Computed values

formula & system & functional & shortest bond length from Ru to ammonia [Å] & longest bond length from Ru to ammonia [Å] & bond length from Ru to hydroxide [Å] & bond length from Ru to water [Å] \\
\hline
Ru(NH$_3$)$_4$(OH)(H$_2$O)⁺ (aq) & singlet state, octahedral geometry & B3LYP-D4/C-PCM with no outer waters & 2.109 & 2.151 & 2.148 & 2.237 \\